Calculated properties

Formula; Method; Remark; Thermochemical threshold energy at 0 K [eV]
H⁻ + WHCl⁺ ion-pair channel of gas-phase WH2Cl under electron impact; ωB97M-V//ωB97X-D3(BJ); not checked against measurements; 10.39
gas-phase DI channel e⁻ + SiF3(O2CH) → 2e⁻ + SiF2(O2CH)⁺ + F; PBE0-D3(BJ)//ωB97X-D3(BJ); not checked against measurements; 13.86